Simulation summary

| Formula | Symmetry | Method | Mean atomic volume [A^3/atom] |
|---|---|---|---|
| intermetallic NbW7 | P2/m | GFN1-xTB (tight binding) | 16.8 |
| InAlO3 | P63/mmc | r²SCAN | 10.9 |